Simulation summary

Task: estimate the GLLB-SC result for SrMg5Te2Se4 (C2).
Answer: calculated energy band gap 3.2 eV

Task: estimate the hybrid DFT (HSE06) result for a (001) film of LaIrGe2 (about 9 Å thick).
Answer: calculated energy band gap 0.0 eV